Calculated properties

## Si–H bond-breaking reaction of silicon with HF in aqueous media (cluster model: SiH(SiH$_{3}$)$_{2}$–H), 2 further explicit waters, etchant at 1 mol/L, associative path
ωB97M-V/SMD//B3LYP-D4 results
remark: this method missed its lab check
ΔE‡_elec(gas) contribution to ΔG‡ (25 °C): 129.0 kJ mol⁻¹
implicit solvation term in ΔG‡ (25 °C): -68.4 kJ mol⁻¹
ZPE correction to the activation free energy at 25 °C: 5.0 kJ mol⁻¹
thermal enthalpy term ΔH‡_therm of the Gibbs energy of activation at 25 °C: -1.2 kJ mol⁻¹
contribution of the entropy of activation to ΔG‡ at 25 °C (−TΔS‡): 50.3 kJ mol⁻¹

## pristine Co(0001), C atom (bonded to 2 C and S, and to Co of the surface) of intact adsorbed PhSH, coverage 1.19 per nm²
r2SCAN+rVV10 results
remark: at best metastable, as a reacted form is lower
C–C bond length: 1.44 Å
interatomic distance between bonded C and S atoms: 1.77 Å
C–Co(surf) bond length: 2.03 Å
height z (z = 0 at the top heavy atom of the adsorbate-free surface): 2.0 Å

## amorphous In-Zn-O with In:Zn = 1:1, In atom (bonded to 6 O; 3.30 Å from the defect) at an O vacancy holding two H (charge +2; as one H on metal and a hydroxyl; the missing O was bonded to 3 In; nearest metals In at 1.9 Å, In at 2.3 Å, In at 2.7 Å, Zn at 3.3 Å and Zn at 3.4 Å)
DFT-r2SCAN results
remark: not checked against measurements; a learned potential made the glass; includes a lasting rearrangement of the glass; without the cell's charged background, about 0.2 eV higher per unit of positive charge; with the core hole its sign may differ
initial-state In 1s binding energy relative to the average for indium in the defect-free film: -0.07 eV
In 1s BE shift (initial state only, same atom, defective minus pristine): 0.27 eV

## amorphous In-Ga-Zn oxide (In:Ga:Zn = 1:1:2), O atom (bonded to 1 In, 1 Ga and 1 Zn at 1.82 to 2.12 Å), defect-free, quenched sample 8
r2SCAN with semicore states results
remark: such values missed their lab check; a learned potential made the glass
oxygen-17 quadrupolar coupling C_Q: 5.37 MHz

## gas-phase dissociation ScCl3(thf)⁻ → ScCl2(thf) + Cl⁻, thf: tetrahydrofuran
ωB97M-V//ωB97X-D3(BJ) results
remark: not checked against measurements
reaction energy for dissociation at 0 K: 2.21 eV

## reaction CoCp2* → Co(Cp)* + (Cp)* on Co/Si-terminated CoSi(100) precovered with 14.1 Si per nm², 1.56 nm² cell
rev-vdW-DF2 results
remark: this method missed its lab check on clean surfaces' barriers; the clean surface's value is doubtful; DFT didn't follow the whole path; it binds differently on the clean surface
E$_{TS}$(covered) − E$_{TS}$(clean), both relative to the gas phase: 0.26 eV

## the transition state of the gas-phase protolysis GeClI3 + HI → GeI4 + HCl, singlet path
ωB97X-D3(BJ) results
breaking Ge–Cl bond length: 2.42 Å
Mayer bond index of the breaking Ge···Cl bond: 0.58
breaking H–I bond length: 1.98 Å
Mayer bond index of the breaking H···I bond: 0.37
r(Ge–I) for the bond being formed: 2.86 Å
Ge–I Mayer bond order (forming bond): 0.63

## clean TiN(100), C atom (in CH3O; bonded to 3 H and O) of the adsorbed product of the step MeOH → OMe* + H* (MeOH dissociates at a bond to H), coverage 0.86 per nm²
r2SCAN ΔSCF on r2SCAN+rVV10 geometries results
remark: not checked against measurements; the program warned about the relaxation's electronic state; the product may have lower forms; the hole is probably overscreened in this small cell
core-level C 1s binding-energy shift (relative to C bonded to 3 H and O in gaseous MeOH, after adding the adsorbate-free surface's work function): -2.94 eV
final-state (screening) part of the C 1s shift (relative to C bonded to 3 H and O in gaseous MeOH, after adding the adsorbate-free surface's work function): -2.40 eV

## hydroxylated α-cristobalite SiO$_{2}$(101) (4.9 OH/nm², single silanols), etch step (*CH2)(*O)2SiF + H(g) → (*CH2)(*O)SiHF + *O• (H• breaking the Si-O back bond, from the Si side; CH2 in place of one of the site's O neighbours), 1.63 nm² cell
r2SCAN+rVV10 results
remark: the saddle may be that of another motion
Si-H distance at the transition state (a bond that the reaction forms): 1.48 Å
silicon–oxygen separation in the transition state for the bond that breaks: 3.02 Å

## CH2N adsorbed on Al/Cu-terminated η2-CuAl(001) (axes b < c < a)
rev-vdW-DF2 results
remark: this method missed its lab check
reaction energy to form it from the gases CH$_{4}$, NH$_{3}$ and H$_{2}$: 1.00 eV

## slab of GaN with SiO$_{2}$-covered polar faces, N atom (bonded to 1 Si at 1.77 Å and 3 Ga at 1.93 to 2.00 Å; bonded to the added Si; 1.6 Å into the GaN from the interface at the Ga face (0001) of GaN) at a Ga dangling bond (backed by three N) with Si in place of the Ga (charge +1; spin moment 1 μB; 0.9 Å into the GaN from the interface at the Ga face (0001) of GaN) in a stack
HSE06 ΔSCF results
remark: atoms' shifts narrowly missed their lab check; one small model of the interface; the mean of any spin-split line
N 1s core-level shift relative to the mean binding energy inside defect-free GaN: 0.62 eV

## thermal ALD of tungsten films on W(110) from W(C$_{6}$H$_{6}$)$_{2}$, with H$_{2}$O$_{2}$ as the second reactant, doses: 10 Pa for 2 s then 100 Pa for 10 s, with 5 s purges
a mean-field microkinetic model on rev-vdW-DF2 (worse than guessing on published processes) results
remark: this model missed its lab check; the model has no sink for the precursor's carbon, so any that stays limits growth; saturation is unsure, as dense layers rebuild the surface; self-limited growth
net growth per cycle (GPC) of W at 400 °C: 2.8 atoms/nm²

## Si$_{3}$H$_{8}$* → SiH$_{3}$SiHSiH$_{3}$* + H* on F-precovered, Si-terminated tetragonal MoSi$_{2}$(112) (14.5 F/nm²), 1.24 nm² cell
harmonic transition-state theory on r2SCAN+rVV10//rev-vdW-DF2 results
remark: the same calculation in rev-vdW-DF2 missed its lab check on clean surfaces' barriers; the surface itself rearranges; the layer rearranges into a lower form than its reference; the layer has a lower arrangement that the search missed; counts from the reactant's rearranged layer; may include a further rebuilding of the surface
base-10 logarithm of the forward reaction rate constant in s⁻¹ at 200 °C: -1.1
base-10 logarithm of the forward reaction rate constant in s⁻¹ at 300 °C: 1.2
base-10 logarithm of the forward reaction rate constant in s⁻¹ at 400 °C: 2.8

## polar orthorhombic (Pca21) HfO2 with Y on 6.25% of the cation sites and H on 3.12% of the anion sites, stress-free, one quasi-random Hf30Y2O62H2 cell, uniform polarization reversal through the tetragonal structure
HSE06 on r2SCAN+rVV10 geometries results
calculated energy band gap (at the transition state): 6.06 eV

## slab of Si(110) whose top-layer atoms are each capped with one H, etch step (*Si)(*SiH)2Si• + XeF2(g) → (*Si)(*SiH)2SiF + XeF(g) (the dangling bond taking F from XeF2), 1.25 nm² cell
r2SCAN+rVV10 results
Si-F distance at the transition state (a bond that the reaction forms): 2.67 Å
fluorine–xenon separation in the transition state for the bond that breaks: 2.09 Å

## substitutional Sb on the W site in amorphous W$_{36}$Si$_{14}$N$_{50}$, mean over sites
DFT-r2SCAN results
remark: a learned potential made the glass
Bader charge on the Sb atom: 1.01 e
Sb Bader volume: 17.6 Å3
Sb magnetic moment: 0 μ_B
first-neighbour distance of the Sb atom: 2.15 Å

## P42/nmc tetragonal Hf$_{0.5}$Zr$_{0.5}$O$_{2}$ containing 6.25% aluminum and 6.25% tantalum on the metal sites, clamped to the polar phase's (001) plane at 0% biaxial strain, in its own lowest orientation, one quasi-random Hf14Zr14Al2Ta2O64 cell
r2SCAN+rVV10 results
remark: not checked against measurements; the tetragonal cell is distorted, and is tetragonal only on average
smallest of the three pseudocubic lattice parameters: 4.998 Å
intermediate pseudocubic lattice constant: 5.054 Å
max(a$_{pc}$, b$_{pc}$, c$_{pc}$): 5.252 Å

## Ge in place of one Ti atom 2.2 Å below the Ti(0001) surface
RPBE on rescaled rev-vdW-DF2 geometries results
remark: the same calculation in rev-vdW-DF2 missed its lab check on pure metals; magnetic, but relaxed without spin
Ge-for-Ti substitution energy vs. solid germanium and titanium: -1.15 eV
solute segregation energy (zero at the corresponding site 4.5 Å deep, negative where this site is more stable): 0.24 eV

## Hf on In's site near the interface of amorphous HfO2 on amorphous In2O3, 3.0 Å into the amorphous In2O3 from interface 1, at a site bonded to 6 O
DFT-HSE06 results
remark: one site in one model; shallow levels aren't counted; includes a wider rearrangement of the stack
stable charge state q at E$_{F}$ = E$_{V}$ (amorphous In$_{2}$O$_{3}$): 3 e
stable charge q with the Fermi energy at the amorphous In$_{2}$O$_{3}$ conduction-band edge: 1 e

## a shorted capacitor of tetragonal (P4mm) PbZr0.5Ti0.5O3 (001) between Ir(001) electrodes, 16 cation planes thick, ending in (Zr,Ti)O2 below and PbO above, ordered alloy, fcc Ir strained to fit the film, abrupt single-domain model
r2SCAN+rVV10 results
remark: not checked against measurements; a band edge is near the Fermi level in r2SCAN+rVV10, so carriers may spill into the film
Δ[(φ$_{n}$,top + φ$_{n}$,bottom)/2] between polarization states (up − down): 0.47 eV

## NH$_{3}$* + F* → NH$_{2}$* + HF* on Rh(111) (11.9 F/nm² precoverage), 1.01 nm² cell
RPBE//rev-vdW-DF2 results
remark: not checked against measurements; an adsorbed state may be short-lived; the layer rearranges into a higher form than its reference, and a lower one may exist
energy change of the surface reaction, each species adsorbed on its own: -0.13 eV

## the reaction ZrBr4* + AlI2* → AlBrI2* + ZrBr3* on Al-terminated D023-ZrAl3(110)
rev-vdW-DF2 results
remark: further bonds break past the saddle
zirconium-bromine distance in the activated complex (bond being broken): 3.49 Å
forming Br-Al bond distance at the TS: 2.56 Å
imaginary frequency of the transition state (magnitude, rigid slab): 34 cm-1
net Bader charge on the adsorbate in the activated complex: -1.90 e
ZPE(TS) − ZPE(reactant state): -0.01 eV

## gaseous WCp, name: (cyclopentadienyl)tungsten
G0W0@ωB97X-D3(BJ)//ωB97X-D3(BJ) results
remark: not checked against measurements; a ground state's spin is unsure; a structure keeps a stray imaginary mode
binding energy of the occupied level numbered 1 from the HOMO, degenerate sets counted once: 6.1 eV
binding energy of the occupied level numbered 2 from the HOMO, degenerate sets counted once: 6.4 eV
binding energy of the occupied level numbered 3 from the HOMO, degenerate sets counted once: 7.1 eV
binding energy of the occupied level numbered 4 from the HOMO, degenerate sets counted once: 7.2 eV
binding energy of the occupied level numbered 5 from the HOMO, degenerate sets counted once: 7.6 eV
binding energy of the occupied level numbered 6 from the HOMO, degenerate sets counted once: 9.8 eV

## the transition state for diffusion of N into the Si-terminated tetragonal WSi2(112) surface, the most weakly bound atom of an adsorbed layer of 9.7 N atoms/nm² (8 per cell), with the others left on the surface, between its most stable site up to 2.15 Å deep and that 2.15 to 4.3 Å deep
rev-vdW-DF2 results
remark: the layer reconstructs the surface, and other reconstructions may be lower
greatest distance moved by a host atom under the combined influence of the cell's N atoms: 1.78 Å
total host strain energy E$_{strain}$ from all N atoms in the cell: 7.35 eV